1. gaseous NiCl2(tmeda)⁺, quartet, cation of: dichloro(tetramethylethylenediamine)nickel: ωB97X-D3(BJ) (remark: a ground state's spin is unsure) stockholder (Hirshfeld) charge on Ni 0.37 e, Hirshfeld (stockholder) charge of each Cl atom -0.12 e, Hirshfeld charge on the tetramethylethylenediamine ligand 0.86 e, Hirshfeld atomic spin population of nickel 1.90, Hirshfeld spin population ρ_spin of each Cl 0.36, Hirshfeld spin population on the tetramethylethylenediamine ligand 0.38